Calculated properties

formula & symmetry & system & method & surface energy σ [J/m^2] \\
\hline
(100)-oriented orthorhombic ordered Cd₀.₆Zn₀.₄S₀.₄Te₀.₆ surface & Imm2, orthorhombic & 8.6 Å film & r2SCAN meta-GGA & 0.30 \\